| crystal | symmetry | system | functional | remark | ΔE_sub [eV] |
|---|---|---|---|---|---|
| GeSn | R3m, #160 | Sb_Sn (site 1 of 4), 1 in every 16 substituted | r2SCAN+SOC | doubtful: it includes the strain energy of another functional's geometry | 0.62 |
| SrHg3 | P63/mmc | Na substituting for Sr, 1 in 6 | LDA | - | 0.83 |
| SiGe | Pmmn | Ga substituting for Si, 1 in 16 | HSE06 | - | 0.51 |
| rock-salt CZr | Fm-3m, #225 | Ga_Zr, 1 in every 16 substituted | HSE06 | doubtful: it includes the strain energy of another functional's geometry | 6.18 |
| CGe₄ | P-1, #2 | As_Ge (site 4 of 4), 1 in every 24 substituted | LDA | doubtful: it includes the strain energy of another functional's geometry | 0.30 |
| HfIn₄Mg₃ | C2/m, #12 | Zn_In, 1 in every 16 substituted | SevenNet-0 (machine-learned potential) | - | 0.05 |
| YAu2 | I4/mmm | Zn substituting for Au, 1 in 18 | r2SCAN | - | 0.94 |
| Sc2Se3 | C2/m | I substituting for Se (site 1 of 2), 1 in 18 | r2SCAN-L | doubtful: it includes the strain energy of another functional's geometry | 0.83 |
| GaPd₆Zr | P4/mmm, #123 | Cu_Pd (next to 2 Ga, 8 Pd and 2 Zr), 1 in every 24 substituted | HSE06 | doubtful: it includes the strain energy of another functional's geometry | 0.48 |
| B₂CU | R-3m, #166 | S_C, 1 in every 6 substituted | PBEsol | - | 1.11 |
| RhIn5 | I4/mcm | Pb substituting for In (10-fold site), 1 in 20 | PBEsol | - | 0.53 |
| Ag₇Al₃ | Pm, #6 | Cd_Ag (site 3 of 7), 1 in every 28 substituted | r2SCAN | - | -0.05 |
| Al₂C₄Nb₅Ti | P3m1, #156 | Zr_Nb (site 2 of 5), 1 in every 20 substituted | r2SCAN | - | -0.22 |
| BPt₂Y | P3₂12, #153 | Pd_Pt, 1 in every 18 substituted | r2SCAN | - | 0.57 |
| Hf₅S₆Se₄ | C2/m, #12 | I_Se (site 1 of 2), 1 in every 12 substituted | rVV10 | - | 0.16 |
| In₃Se₄ | R-3m, #166 | S_Se (3-fold site), 1 in every 16 substituted | r2SCAN+D3(BJ) | - | -0.19 |
| FeNb₂V₃ | R-3m, #166 | Zn_Fe, 1 in every 4 substituted | LDA | doubtful: it includes the strain energy of another functional's geometry | 0.95 |
| Cd₃Mg₃SSe₅ | Cm, #8 | Bi_Mg (site 2 of 3), 1 in every 9 substituted | AM05 | doubtful: it includes the strain energy of another functional's geometry | 3.30 |
| AsSn₄Te₇ | P-3m1, #164 | S_Te (site 4 of 4), 1 in every 21 substituted | r2SCAN+rVV10 | - | 0.11 |
| PbS₄Sn₂Zn | P1, #1 | Al_Zn, 1 in every 4 substituted | r2SCAN | - | -0.15 |
| Cu2CdGeS3Se | Cm | Na substituting for Cd, 1 in 4 | PET-OMat-S (machine-learned potential) | - | -0.71 |
| In₃Mg₁₂Rh | P4/mmm, #123 | Pb_In (site 2 of 2), 1 in every 6 substituted | LDA | doubtful: it includes the strain energy of another functional's geometry | 0.00 |
| Mg₃Pt₂Rh | P-3m1, #164 | Ca_Mg (next to 4 Pt and 4 Rh), 1 in every 24 substituted | PBEsol | - | 0.79 |
| Bi2Te3-type In₂Te₃ | - | Re_In, 1 in every 14 substituted | rVV10 | - | 1.48 |
| beta1-Cu3Al | Fm-3m | Mg substituting for Al, 1 in 8 | r2SCAN | doubtful | 0.58 |
| CuGaZr | F-43m, #216 | Hf_Zr, 1 in every 8 substituted | PET-OMAD-S (machine-learned potential) | - | 0.24 |
| Ti3Nb2Ge3 | P63/mcm | V substituting for Ti, 1 in 12 | PBEsol | - | 1.08 |
| As₃In₇Sb₄ | C2/m, #12 | Si_In (next to 1 As and 5 Sb), 1 in every 21 substituted | PET-OMAD-S (machine-learned potential) | - | 0.51 |
| KGeTe3 | P-1 | Rb substituting for K, 1 in 6 | r2SCAN | - | -0.10 |
| Al₅Cu₇Zr | Cm, #8 | Cd_Al (next to 5 Al, 8 Cu and 1 Zr), 1 in every 10 substituted | r2SCAN-L | doubtful: it includes the strain energy of another functional's geometry | 1.03 |
| TiPd9Al2 | P4/mmm | Pt substituting for Pd (site 3 of 4), 1 in 36 | r2SCAN+SOC | doubtful: it includes the strain energy of another functional's geometry | -0.12 |
| GaIn₃Sb₄ | Cm, #8 | Se_Sb (site 6 of 8), 1 in every 24 substituted | LDA | doubtful: it includes the strain energy of another functional's geometry | -0.45 |